Simulation summary

* CeNiIrH2 [P63/mmc]: r2SCAN (remark: the magnetic order is undecided) largest atomic moment 0.89 μB, magnetisation 0.17 T, size of the spin polarisation at Fermi level 79 %, lead of parallel spins over the best other order 4 meV per magnetic atom
* tetragonal Zn4PrLi2 [I4/mmm]: r2SCAN volume 17.6 Å³/atom
* Tl3TaSe4 [I-43m]: r2SCAN+rVV10 volume 30.5 Å³/atom
* monoclinic Ag4K2Se3 [C2/m]: PBE net moment 0.00 μB/atom
* Na4ICl3 [P63/mmc]: PBE shear modulus 4.1 GPa, Young's modulus 11 GPa
* tetragonal Hg2TeSe [P-4m2]: r2SCAN+rVV10 calculated band gap 0.00 eV
* trigonal Sc4K2O7 [P-31m]: PBE density 3.25 g/cm³, energy above competing phases 36 meV/atom, cohesive energy 6.10 eV/atom
* tetragonal AgYSe2 [P-42_1m]: r2SCAN+rVV10 net moment 0.00 μB/atom